Calculated properties

DFT-PBE gives W2S3Te (space group P3m1, no. 156) a computed largest spacing between adjacent energy levels near the Fermi level of 0.474 eV and a computed energy of the lowest unoccupied state relative to the highest occupied state of 0.474 eV. PW91 gives the β-CoAl (110) surface (6.0 Å thick layer) a computed band gap of 0.0 eV. In experiments on bulk CoAl (Pm-3m), the band gap is 0 eV (metallic, no gap). rVV10 predicts that a two-dimensional crystal of tungsten molybdenum oxide WMoO6 (space group Pm, no. 6) (layer count 1) has an average nearest-neighbor distance ⟨dNN⟩ of 1.791 Å, a vertical distance between the top and bottom atoms of 6.443 Å, an a-axis length of 3.732 Å and a lattice parameter b of 3.855 Å. DFT-PBEsol gives Bi substituting for Hf in HfZrTi2O8 (space group Cmm2) (1 in 4) a total spin magnetic moment of the cell of 0.998 μB and a largest atomic spin magnetic moment of 0.107 μB. HSE06@PBE predicts that the (10-10) surface of LuF3 (space group P-3m1) (13.4 Å film) has a computed minimum direct energy gap of 9.737 eV. PBE0@PBE predicts that a two-dimensional crystal of 3R-MoSe2 (2 layers thick) (remark: doubtful) has an IP of 5.6 eV. DFT-PBEsol predicts that HfSiO4 (space group I4_1/amd, no. 141) has a computed minimum direct energy gap of 5.736 eV. PBE+D3 predicts that In3PSb2 (space group P3m1, no. 156) has an electronic density of states near the Fermi level (within about 0.2 eV) of 0.063 states/eV per atom. DFT-PBEsol gives the (110) face of scandium tantalum gallium arsenide ScTaGa2As2 (space group F222, no. 22) (8.8 Å thick layer) a workfunction of 4.0 eV. DFT-PBE gives a neutral Nb monovacancy (V_Nb) (3-fold site) in sodium lithium niobium oxide NaLiNb2O6 (space group R3, no. 146) (periodic cell with 40 atoms) (remark: doubtful) a total spin magnetic moment of the cell of 3 μB. PBE+D3 gives the (11-20) surface of CuPt-ordered InGaSb2 (space group R3m) (11.4 Å film) a computed band gap of 0.5 eV. Measurements on bulk Ga0.5In0.5Sb (alloy, F-43m) find a band gap of 0.43 eV. HSE06@PBE predicts that a neutral Te monovacancy (V_Te) (next to 3 Bi) in a sheet of GeBi2Te4 (periodic cell with 28 atoms) (remark: doubtful) has an EA of 4.8 eV. DFT-PBEsol gives the (11-20) face of cadmium mercury sulfide CdHgS2 (space group R3m, no. 160) (8.3 Å thick layer) an EA of 4.6 eV. DFT-PBE gives KRb3Hg2O4 (space group Amm2) a ρ of 5.042 g/cm³, an average nearest-neighbor distance ⟨dNN⟩ of 2.297 Å, an a-axis length of 5.923 Å, a lattice parameter b of 5.930 Å and a c lattice constant of 14.27 Å. DFT-PBE gives CsRbScInF6 (space group F-43m) a formation energy per atom of -3.0 eV/atom. DFT-PBE gives the aluminum gallium antimonide Al3GaSb4 (space group P3m1, no. 156) a formation energy per atom of -0.2 eV/atom.